Calculated properties

Compound; Case; Theory; Remark; Energy of the reaction-path starting point relative to the neutral dangling bond and NH3 at infinite separation [eV]; Transition-state energy relative to the isolated neutral dangling bond and gas-phase NH3 [eV]
unsaturated bond on a Ge atom bonded to three other Ge atoms, close to the interface of GeO2 on Ge(001); 1.5 Å into the Ge from interface 2, total charge 0, reaction: Ge• + NH3 → Ge-NH2 + H; r2SCAN+rVV10; "one path at one site in one model; the bonds that change differ from those named; the released atom ends up bonded, not free; not checked against measurements"; -0.37; 0.99